Calculated properties

compound, case, functional, remark, result
"Si(100)-(2×1), with one NH2 and one H on each dimer, and every NH2 on the same side of the row", "etch step (*Si)2(*SiH)Si(NH2) + H2O(g) + H2O(g) → (*Si)2(*SiH)Si(OH) + H2O(g) + NH3(g) (H2O replacing NH2, with a second H2O as the proton's relay), 1.18 nm² cell", rev-vdW-DF2//r2SCAN+rVV10, not checked against measurements, combined adsorption energy E_ads of both molecules in the pre-reaction complex (negative if favourable) -1.10 eV; ΔE (separated reactants → separated products) -0.41 eV; ΔE_rxn from isolated reactants to adsorbed products (before desorption) -1.02 eV; product desorption energy (total for both gas molecules) 0.61 eV
a-SiO₂ (4.1 Si-CH₃/nm²), "etch step (*O)3Si(CH3) + HF(g) + NH3(g) → (*O)3SiF + CH4(g) + NH3(g) (HF replacing CH3, with NH3 as the proton's relay), at the Si that starts bonded to O at 1.62, O at 1.64, O at 1.67 and C at 1.85 Å, whose 1.85 Å bond breaks, 1.45 nm² cell", HSE06-D3(BJ)//r2SCAN+rVV10, not checked against measurements; one patch of a glass that a learned potential made; one site of one small amorphous model, combined adsorption energy E_ads of both molecules in the pre-reaction complex (negative if favourable) -1.06 eV